Simulation summary

Calculations on BiAuF$_{8}$ (space group P2$_{1}$/m, #11) with r2SCAN+rVV10 yield an elastic stiffness C11 of 52.1 GPa, an elastic stiffness C12 of 25.3 GPa, an elastic stiffness C13 of 29.6 GPa, an elastic stiffness C22 of 55.9 GPa, an elastic stiffness C23 of 34.2 GPa and an elastic stiffness C33 of 73.8 GPa. With DFT-r2SCAN, we obtain for YAg4Al (space group F-43m) an elastic stiffness C11 of 135 GPa, an elastic stiffness C12 of 76.9 GPa and an elastic stiffness C44 of 47.1 GPa.